Computed values

We ran r2SCAN on Ti₂Fe in I4/mmm (+0.5% isotropic strain within the (110) plane) and found that its lattice constant a is 2.975 Å, its lattice constant c is 9.587 Å, its density is 5.931 g/cm³, its mean distance to the nearest neighbour is 2.549 Å, its shortest distance from Fe to its first shell of neighbours is 2.549 Å and its longest distance from Fe to its first shell of neighbours is 2.567 Å. When Ag₃PS₄ in Pmn2₁ (under +2.25% shear between [001] and [010]) is calculated with PET-OMAD-S (machine-learned potential), the energy relative to the unstrained cell is 0.433 meV/atom and the shear stress is 0.278 GPa.